Crystal  Space group  Functional  r2SCAN electron-phonon resistivity at 300 K in the lowest-resistivity direction [μΩ cm]  Resistivity anisotropy ρ_max/ρ_min (r2SCAN)  Phonon contribution to the resistivity at 77 K (Ziman formula, r2SCAN meta-GGA) [μΩ cm]  Temperature coefficient of resistivity (TCR) due to electron-phonon scattering at 300 K, calculated with r2SCAN [% per K]  Electron transport lifetime τ_tr at 300 K (Drude model, r2SCAN) [fs]  Drude plasma frequency calculated with r2SCAN [eV]
Zr7B10S2  P-3m1  DFT (r2SCAN)  8.16  2.71  0.62  0.472  38.2  3.52